Simulation summary

compound & symmetry & method & result & measured \\
\hline
SrSe & R3m & vdW-DF-cx & computed E_gap 2.24 eV & SrSe (NaCl type, Fm-3m): band gap 3.81 eV (single crystal, 2 K, indirect, X conduction band to Gamma valence band) \\
CdZn₂S₃ & R3m & r²SCAN50 & computed Eg^dir 5.402 eV & - \\